Simulation summary

The reaction InCp → In* + C5H5* (InCp = (cyclopentadienyl)indium) on amorphous HfO2 with 6.7 OH per nm² (1.19 nm² cell, gas at 10 Pa) was studied in transition-state theory on ωB97M-V//r²SCAN+rVV10 (remark: r2SCAN+rVV10 missed its lab check on sticking probabilities; one patch of a glass that a learned potential made; the product can fall back, so it assumes a further step that takes 1 s; with estimated vibrations), where its log10 of the net rate per site in s⁻¹ at 150 °C, for this reaction in the absence of competing ones equals -7.4, its log10 of the net rate per site in s⁻¹ at 250 °C, for this reaction in the absence of competing ones equals -8.5, its log10 of the net rate per site in s⁻¹ at 350 °C, for this reaction in the absence of competing ones equals -9.2 and its log10 of the net rate per site in s⁻¹ at 450 °C, for this reaction in the absence of competing ones equals -9.8. The reaction Cl* + Hf(MeCp)2Me(OMe) → OMe* + Hf(MeCp)2MeCl (Hf(MeCp)2Me(OMe) = methoxo(methyl)bis(methylcyclopentadienyl)hafnium) on alpha-cristobalite SiO2(101) with a surface Cl concentration of 4.9 atoms nm⁻² (1.63 nm² supercell, gas pressure 10 Pa) was studied in transition-state theory on ωB97M-V//r²SCAN+rVV10 (remark: r2SCAN+rVV10 missed its lab check on sticking probabilities; a higher saddle may lie on the way; an unconfirmed saddle; from a constrained structure, not a true saddle), where its log10 of the net rate per site in s⁻¹ at 150 °C, for this reaction in the absence of competing ones equals -5.8, its log10 of the net rate per site in s⁻¹ at 250 °C, for this reaction in the absence of competing ones equals -5.5, its log10 of the net rate per site in s⁻¹ at 350 °C, for this reaction in the absence of competing ones equals -5.3 and its log10 of the net rate per site in s⁻¹ at 450 °C, for this reaction in the absence of competing ones equals -5.1. Within transition-state theory on r²SCAN+rVV10, the reaction HfCp(NMe2)3 → Hf(C5H5)(NMe2)2* + NMe2* (HfCp(NMe2)3 = (cyclopentadienyl)tris(dimethylamido)hafnium) at a full inhibitor layer of butyltrihydroxysilane (bound by Si(nBu)(OH)3 → SiC4H11O3* + ½ H2; 5.4 per nm²) on bare tungsten(110) (1.48 nm² supercell, gas pressure 10 Pa) (remark: not checked against measurements; a surface atom is drawn up, over an unknown barrier; from a constrained structure, not a true saddle; the final products' energy is unknown; with estimated vibrations) is found to have a log10 of the net rate per site in s⁻¹ at 150 °C, for this reaction in the absence of competing ones of -134.8, a log10 of the net rate per site in s⁻¹ at 250 °C, for this reaction in the absence of competing ones of -110.4 and a log10 of the net rate per site in s⁻¹ at 350 °C, for this reaction in the absence of competing ones of -93.8. The reaction O-H* + MoCl5 → O-MoCl4* + HCl at a full inhibitor layer of ethanol (bound by EtOH + OH* → C2H5O* + H2O; 3.4 per nm²), less one molecule per cell, on amorphous WO3 with 4.1 OH/nm² (model of the native oxide on W) (1.46 nm² supercell, gas pressure 10 Pa) was studied in transition-state theory on HSE06-D3(BJ)//r²SCAN+rVV10 (remark: not checked against measurements; a lower path may exist; from a constrained structure, not a true saddle; one patch of a glass that a learned potential made; the products lie above the transition state; with estimated vibrations), where its log10 of the net rate per site in s⁻¹ at 250 °C, for this reaction in the absence of competing ones equals -2.9, its log10 of the net rate per site in s⁻¹ at 400 °C, for this reaction in the absence of competing ones equals -1.9 and its log10 of the net rate per site in s⁻¹ at 550 °C, for this reaction in the absence of competing ones equals -1.4. Within transition-state theory on rev-vdW-DF2//r²SCAN+rVV10, the reaction [C5H14NSi]* + HfCl4 → Cl* + [C5H14NSi]HfCl3* at a full inhibitor layer of (dimethylamino)trimethylsilane (bound by SiMe3(NMe2) → SiC5H14N* + ½ H2; 2.2 per nm²) on bare Ru(10-10) (0.92 nm² cell, gas at 10 Pa) (remark: not checked against measurements; a product has no bond to the surface, and might desorb; from a constrained structure, not a true saddle; its electronic state is in doubt; r2SCAN+rVV10's magnetism here may be an artefact; the product can fall back, so it assumes a further step that takes 1 s; with estimated vibrations) is found to have a log10 of the net rate per site in s⁻¹ at 150 °C, for this reaction in the absence of competing ones of -10.1, a log10 of the net rate per site in s⁻¹ at 250 °C, for this reaction in the absence of competing ones of -10.7 and a log10 of the net rate per site in s⁻¹ at 350 °C, for this reaction in the absence of competing ones of -11.1. The reaction [C4H11Si]* + Ru(tmm)(CO)3 → [C4H11Si]Ru(tmm)(CO)2* + CO (Ru(tmm)(CO)3 = tricarbonyl(trimethylenemethane)ruthenium) at a full inhibitor layer of butylsilane (bound by SiH3(nBu) → SiC4H11* + ½ H2; 5.6 per nm²) on TiN (100), bare (1.78 nm² supercell, gas pressure 10 Pa) was studied in transition-state theory on rev-vdW-DF2//r²SCAN+rVV10 (remark: not checked against measurements; from a constrained structure, not a true saddle; its electronic state is in doubt; other bonds change too; the final products' energy is unknown; with estimated vibrations), where its log10 of the net rate per site in s⁻¹ at 150 °C, for this reaction in the absence of competing ones equals -82.3, its log10 of the net rate per site in s⁻¹ at 250 °C, for this reaction in the absence of competing ones equals -67.0 and its log10 of the net rate per site in s⁻¹ at 350 °C, for this reaction in the absence of competing ones equals -56.6. The reaction C6H11O* + H2 → C6H12O + H* at a full inhibitor layer of 3-hexyne (bound by hexyne + H* → C6H11*; 2.7 per nm²) on native oxide of molybdenum, modeled as amorphous MoO3 with 4.1 OH per nm² (1.46 nm² supercell, gas pressure 10 Pa) was studied in transition-state theory on optB88-vdW//r²SCAN+rVV10 (remark: r2SCAN+rVV10 missed its lab check on layers' densities and losses; one patch of a glass that a learned potential made; the loss may only thin the layer; with estimated vibrations), where its log10 of the net rate per site in s⁻¹ at 150 °C, for this reaction in the absence of competing ones equals -23.1, its log10 of the net rate per site in s⁻¹ at 250 °C, for this reaction in the absence of competing ones equals -18.0, its log10 of the net rate per site in s⁻¹ at 350 °C, for this reaction in the absence of competing ones equals -14.6 and its log10 of the net rate per site in s⁻¹ at 450 °C, for this reaction in the absence of competing ones equals -12.1. The reaction Hf(OiPr)4 → C12H27HfO4* + H* (by C-H scission; Hf(OiPr)4 = tetraisopropoxohafnium) on bare cobalt(0001) (1.47 nm² supercell, gas pressure 10 Pa) was studied in transition-state theory on r²SCAN+rVV10 (remark: this method missed its lab check on sticking probabilities; assumes that the H is carried off; with estimated vibrations), where its log10 of the net rate per site in s⁻¹ at 150 °C, for this reaction in the absence of competing ones equals 3.4, its log10 of the net rate per site in s⁻¹ at 250 °C, for this reaction in the absence of competing ones equals 4.0, its log10 of the net rate per site in s⁻¹ at 350 °C, for this reaction in the absence of competing ones equals 4.0 and its log10 of the net rate per site in s⁻¹ at 450 °C, for this reaction in the absence of competing ones equals 4.0. Within transition-state theory on r²SCAN+rVV10, the reaction O-H* + HfCl4 → O-HfCl3* + HCl at a full inhibitor layer of (dimethylamino)trimethylsilane (bound by SiMe3(NMe2) + H* → SiC3H9* + C2H7N; 2.3 per nm²), less one molecule per cell, on hydroxylated rutile SnO2(110) surface, terminal OH density 4.7 nm⁻² and bridging OH density 4.7 nm⁻² (1.29 nm² supercell, gas pressure 10 Pa) (remark: not checked against measurements; an unconfirmed saddle; sensitive to the slab's thickness; with estimated vibrations) is found to have a log10 of the net rate per site in s⁻¹ at 150 °C, for this reaction in the absence of competing ones of 3.1, a log10 of the net rate per site in s⁻¹ at 250 °C, for this reaction in the absence of competing ones of 4.1 and a log10 of the net rate per site in s⁻¹ at 350 °C, for this reaction in the absence of competing ones of 4.1. The reaction MoCl5 → MoCl4* + Cl* at a full inhibitor layer of trimethoxy(phenyl)silane (bound by SiPh(OMe)3 + H* → SiC8H11O2* + CH4O; 1.8 per nm²) on amorphous Al2O3 with 7.2 OH per nm² (1.11 nm² cell, gas at 10 Pa) was studied in transition-state theory on r²SCAN+rVV10 (remark: not checked against measurements; from a constrained structure, not a true saddle; in the adsorbed product the ligand only bridges to the surface; no saddle was found; one patch of a glass that a learned potential made; the product can fall back, so it assumes a further step that takes 1 s; the slab has a lower form; with estimated vibrations), where its log10 of the net rate per site in s⁻¹ at 250 °C, for this reaction in the absence of competing ones equals -4.2, its log10 of the net rate per site in s⁻¹ at 400 °C, for this reaction in the absence of competing ones equals -6.4 and its log10 of the net rate per site in s⁻¹ at 550 °C, for this reaction in the absence of competing ones equals -7.7. The reaction HfCp(NMe2)3 → Hf(C5H5)(NMe2)2* + NMe2* (HfCp(NMe2)3 = (cyclopentadienyl)tris(dimethylamido)hafnium) at a full inhibitor layer of octylphosphonic acid (bound by OctPO3H2 → PC8H18O3* + ½ H2; 5.4 per nm²), less one molecule per cell, on bare copper(111) (1.48 nm² supercell, gas pressure 10 Pa) was studied in transition-state theory on r²SCAN+rVV10 (remark: not checked against measurements; a surface atom is drawn up, over an unknown barrier; from a constrained structure, not a true saddle; the final products' energy is unknown; the inhibitors move aside, over an unknown barrier; the reference layer relaxed to a lower form; with estimated vibrations), where its log10 of the net rate per site in s⁻¹ at 150 °C, for this reaction in the absence of competing ones equals -58.7, its log10 of the net rate per site in s⁻¹ at 250 °C, for this reaction in the absence of competing ones equals -48.6 and its log10 of the net rate per site in s⁻¹ at 350 °C, for this reaction in the absence of competing ones equals -41.6. Within transition-state theory on rev-vdW-DF2//r²SCAN+rVV10, the reaction Ru(EtCp)2 → C14H17Ru* + H* (by C-H scission; Ru(EtCp)2 = bis(ethylcyclopentadienyl)ruthenium) at a full inhibitor layer of acetylacetone (enol) (bound by Hacac + OH* → C5H7O2* + H2O; 2.5 per nm²), less one molecule per cell, on disordered RuO2 layer on Ru(0001), with 3.8 OH per nm² (a model of ruthenium's native oxide) (1.57 nm² cell, gas at 10 Pa) (remark: not checked against measurements; its electronic state is in doubt; one patch of a glass that a learned potential made; the product can fall back, so it assumes a further step that takes 1 s; with estimated vibrations) is found to have a log10 of the net rate per site in s⁻¹ at 150 °C, for this reaction in the absence of competing ones of -14.2, a log10 of the net rate per site in s⁻¹ at 250 °C, for this reaction in the absence of competing ones of -14.2 and a log10 of the net rate per site in s⁻¹ at 350 °C, for this reaction in the absence of competing ones of -14.3. Within transition-state theory on r²SCAN+rVV10, the reaction MoCl5 → MoCl4* + Cl* at a full inhibitor layer of butanethiol (bound by BuSH → C4H9S* + ½ H2; 5.4 per nm²) on bare platinum(111) (1.67 nm² supercell, gas pressure 10 Pa) (remark: not checked against measurements; an unconfirmed saddle; each molecule is taken to wait as the bound ion; includes a rearrangement of the surface; the adsorbed precursor is ionized, so this holds only at about one per cell; the inhibitors move aside, over an unknown barrier; the product can fall back, so it assumes a further step that takes 1 s; with estimated vibrations) is found to have a log10 of the net rate per site in s⁻¹ at 250 °C, for this reaction in the absence of competing ones of -17.9, a log10 of the net rate per site in s⁻¹ at 400 °C, for this reaction in the absence of competing ones of -16.8 and a log10 of the net rate per site in s⁻¹ at 550 °C, for this reaction in the absence of competing ones of -16.2. The reaction Ge-H* + Hf(NMe2)4 → Ge-NMe2* + HfH(NMe2)3 (Hf(NMe2)4 = tetrakis(dimethylamido)hafnium) on H-terminated Ge(100)-(2×1), one H per surface dimer atom (1.28 nm² supercell, gas pressure 10 Pa) was studied in transition-state theory on rev-vdW-DF2//r²SCAN+rVV10 (remark: this method missed its lab check on sticking probabilities; a lower path may exist; with estimated vibrations), where its log10 of the net rate per site in s⁻¹ at 150 °C, for this reaction in the absence of competing ones equals -8.4, its log10 of the net rate per site in s⁻¹ at 250 °C, for this reaction in the absence of competing ones equals -7.3, its log10 of the net rate per site in s⁻¹ at 350 °C, for this reaction in the absence of competing ones equals -6.5 and its log10 of the net rate per site in s⁻¹ at 450 °C, for this reaction in the absence of competing ones equals -5.9. The reaction Mo(NMe2)3* + H2 → MoH(NMe2)2* + HNMe2 on wurtzite CoO(0001) with 5.7 bridging OH per nm² (a model of cobalt's native oxide), carrying the product of O-H* + Mo(NMe2)4 → O-Mo(NMe2)3* + HNMe2 (1.40 nm² supercell, gas pressure 10 Pa) was studied in transition-state theory on HSE06-D3(BJ)//r²SCAN+rVV10 (remark: not checked against measurements; a higher saddle may lie on the way; its electronic state is in doubt; the precursor's own reaction is doubtful; the reference surface relaxed to a lower form), where its log10 of the net rate per site in s⁻¹ at 150 °C, for this reaction in the absence of competing ones equals -4.8, its log10 of the net rate per site in s⁻¹ at 250 °C, for this reaction in the absence of competing ones equals -3.3, its log10 of the net rate per site in s⁻¹ at 350 °C, for this reaction in the absence of competing ones equals -2.3 and its log10 of the net rate per site in s⁻¹ at 450 °C, for this reaction in the absence of competing ones equals -1.6. The reaction Ge-H* + Ru(tmm)(CO)3 → Ge-Ru(CO)3(tmm·H)* (Ru(tmm)(CO)3 = tricarbonyl(trimethylenemethane)ruthenium) at a full inhibitor layer of (dimethylamino)trimethylsilane (bound by SiMe3(NMe2) + H* → SiC3H9* + C2H7N; 3.3 per nm²), less one molecule per cell, on Si0.5Ge0.5(100), with OH on each dimer's Si and H on its Ge, on alternate sides of the row (1.22 nm² cell, gas at 10 Pa) was studied in transition-state theory on optB88-vdW//r²SCAN+rVV10 (remark: not checked against measurements; from a constrained structure, not a true saddle; one random arrangement of the alloy; the product can fall back, so it assumes a further step that takes 1 s; with estimated vibrations), where its log10 of the net rate per site in s⁻¹ at 150 °C, for this reaction in the absence of competing ones equals -24.9, its log10 of the net rate per site in s⁻¹ at 250 °C, for this reaction in the absence of competing ones equals -22.9 and its log10 of the net rate per site in s⁻¹ at 350 °C, for this reaction in the absence of competing ones equals -21.5. The reaction Ru(tmm)(CO)3 → Ru(tmm)(CO)2* + CO* (Ru(tmm)(CO)3 = tricarbonyl(trimethylenemethane)ruthenium) at a full inhibitor layer of (dimethylamino)trimethylsilane (bound by SiMe3(NMe2) → SiC5H14N* + H*; 2.7 per nm²) on bare CoSi2(111), ending in a Si-Co-Si trilayer (1.10 nm² cell, gas at 10 Pa) was studied in transition-state theory on optB88-vdW//r²SCAN+rVV10 (remark: not checked against measurements; a higher saddle may lie on the way; a spectator ligand has slipped on or left its metal; from a constrained structure, not a true saddle; the product can fall back, so it assumes a further step that takes 1 s; the top may be a constrained point on the way into the layer; with estimated vibrations), where its log10 of the net rate per site in s⁻¹ at 150 °C, for this reaction in the absence of competing ones equals -37.7, its log10 of the net rate per site in s⁻¹ at 250 °C, for this reaction in the absence of competing ones equals -33.5 and its log10 of the net rate per site in s⁻¹ at 350 °C, for this reaction in the absence of competing ones equals -30.7. The reaction Hf(NMe2)4 → C8H23HfN4* + H* (by C-H scission; Hf(NMe2)4 = tetrakis(dimethylamido)hafnium) at a full inhibitor layer of bis(dimethylamino)dimethylsilane (bound by SiMe2(NMe2)2 → SiC4H12N* + C2H6N*; 1.3 per nm²) on bare C54-TiSi2(001) (1.57 nm² cell, gas at 10 Pa) was studied in transition-state theory on rev-vdW-DF2//r²SCAN+rVV10 (remark: not checked against measurements; a product has no bond to the surface, and might desorb; assumes that the H is carried off; the slab has a lower form; with estimated vibrations), where its log10 of the net rate per site in s⁻¹ at 150 °C, for this reaction in the absence of competing ones equals -17.9, its log10 of the net rate per site in s⁻¹ at 250 °C, for this reaction in the absence of competing ones equals -15.9 and its log10 of the net rate per site in s⁻¹ at 350 °C, for this reaction in the absence of competing ones equals -14.6. Within transition-state theory on rev-vdW-DF2//r²SCAN+rVV10, the reaction MoO2Cl2 → MoOCl2* + O* on H-terminated Si(100)-(2×1), one H per surface dimer atom (1.18 nm² supercell, gas pressure 10 Pa) (remark: this method missed its lab check on sticking probabilities; a lower, reacted state exists; a spin crossing wasn't calculated; a structure isn't fully relaxed; the path was followed in a higher electronic state; the product can fall back, so it assumes a further step that takes 1 s; with estimated vibrations) is found to have a log10 of the net rate per site in s⁻¹ at 150 °C, for this reaction in the absence of competing ones of -9.3, a log10 of the net rate per site in s⁻¹ at 250 °C, for this reaction in the absence of competing ones of -7.8, a log10 of the net rate per site in s⁻¹ at 350 °C, for this reaction in the absence of competing ones of -8.2 and a log10 of the net rate per site in s⁻¹ at 450 °C, for this reaction in the absence of competing ones of -8.8. Within transition-state theory on rev-vdW-DF2//r²SCAN+rVV10, the reaction MoO2Cl2 → MoO2Cl* + Cl* at a full inhibitor layer of CF3C2H4SH (bound by CF3C2H4SH → C3H4SF3* + ½ H2; 5.9 per nm²) on bare molybdenum(110) (1.54 nm² supercell, gas pressure 10 Pa) (remark: not checked against measurements; from a constrained structure, not a true saddle; its electronic state is in doubt; the inhibitors move aside, over an unknown barrier; the rate leaves out the wait in a deeper state, so may be far too fast; the top may be a constrained point on the way into the layer; with estimated vibrations) is found to have a log10 of the net rate per site in s⁻¹ at 250 °C, for this reaction in the absence of competing ones of -32.7, a log10 of the net rate per site in s⁻¹ at 400 °C, for this reaction in the absence of competing ones of -25.5 and a log10 of the net rate per site in s⁻¹ at 550 °C, for this reaction in the absence of competing ones of -20.9. Within transition-state theory on HSE06-D3(BJ)//r²SCAN+rVV10, the reaction O-H* + Ru(PhEt)(Et-chd) → O-Ru(PhEt)(Et-chd·H)* (Ru(PhEt)(Et-chd) = (1-ethyl-1,4-cyclohexadiene)(ethylbenzene)ruthenium) on a-Ta2O5 with an OH site density of 4.7 sites/nm² (1.27 nm² supercell, gas pressure 10 Pa) (remark: r2SCAN+rVV10 missed its lab check on sticking probabilities; a lower path may exist; a structure isn't fully relaxed; one patch of a glass that a learned potential made; the path runs on past a lower product; the product can fall back, so it assumes a further step that takes 1 s; the slab has a lower form) is found to have a log10 of the net rate per site in s⁻¹ at 150 °C, for this reaction in the absence of competing ones of -9.5, a log10 of the net rate per site in s⁻¹ at 250 °C, for this reaction in the absence of competing ones of -8.1, a log10 of the net rate per site in s⁻¹ at 350 °C, for this reaction in the absence of competing ones of -8.8 and a log10 of the net rate per site in s⁻¹ at 450 °C, for this reaction in the absence of competing ones of -9.8.